{"formula": "SnGaBaH", "sg": "#156", "case": "v_Sn", "xc": "r2SCAN with HSE06 band edges", "(+/0) charge transition level above the VBM [eV]": 0.06, "(+/0) charge transition level below the CBM [eV]": 0.76, "(0/-) charge transition level above the VBM [eV]": 0.36, "(0/-) charge transition level below the CBM [eV]": 0.46, "(-/2-) charge transition level above the VBM [eV]": 0.55, "(-/2-) charge transition level below the CBM [eV]": 0.27}
{"formula": "Cu3Ag3P2S8", "sg": "#1", "case": "Ag_i", "xc": "HSE06 hybrid DFT", "(+/-) charge transition level above the VBM [eV]": 1.98, "(+/-) charge transition level below the CBM [eV]": 0.35}
{"formula": "BaP8", "sg": "#2", "case": "O_P, site 2i at 0.1 0.38 0.67", "xc": "r2SCAN with HSE06 band edges", "(+/-) charge transition level above the VBM [eV]": 0.47, "(+/-) charge transition level below the CBM [eV]": 0.97}
{"formula": "ErNaCs2Cl6", "sg": "#225", "case": "v_Er", "xc": "HSE06 hybrid DFT", "remark": "4f levels left out", "(3+/+) charge transition level above the VBM [eV]": 0.59, "(3+/+) charge transition level below the CBM [eV]": 6.13, "(+/-) charge transition level above the VBM [eV]": 2.02, "(+/-) charge transition level below the CBM [eV]": 4.69, "(-/3-) charge transition level above the VBM [eV]": 2.80, "(-/3-) charge transition level below the CBM [eV]": 3.91}
{"formula": "monoclinic ZrO2", "case": "Ca_Zr-F_i associate", "xc": "HSE06 hybrid DFT", "remark": "Ca_Zr–F_i(-1) can rearrange into a lower defect; the host may rearrange around Ca_Zr–F_i(-1); Ca_Zr–F_i can rearrange into a lower defect", "(-/3-) charge transition level above the VBM [eV]": 2.10, "(-/3-) charge transition level below the CBM [eV]": 3.11}
{"formula": "cubic Y2O3", "case": "F_O-F_O associate", "xc": "r2SCAN meta-GGA", "(2+/0) charge transition level above the VBM [eV]": 3.92, "(0/-) charge transition level above the VBM [eV]": 4.45, "(-/2-) charge transition level above the VBM [eV]": 4.78}
{"formula": "Na2S2O3", "sg": "P21/c", "case": "F on O's site, site 4e at 0.16 0.7 0.12", "xc": "HSE06 hybrid DFT", "(+/-) charge transition level above the VBM [eV]": 2.23, "(+/-) charge transition level below the CBM [eV]": 3.46}
{"formula": "RuPS", "sg": "#14", "case": "Br_S", "xc": "HSE06 hybrid DFT", "(+/0) charge transition level above the VBM [eV]": 0.64, "(+/0) charge transition level below the CBM [eV]": 0.60, "(0/-) charge transition level above the VBM [eV]": 0.95, "(0/-) charge transition level below the CBM [eV]": 0.29}